DFT results

orthorhombic Sr2CaAu(010) surface [Pnma, #62], slab thickness = 15.5 Å by r2SCAN+SOC -> near-Fermi-level density of states (DOS, window half-width ≈ 0.2 eV) 0.895 states/eV per atom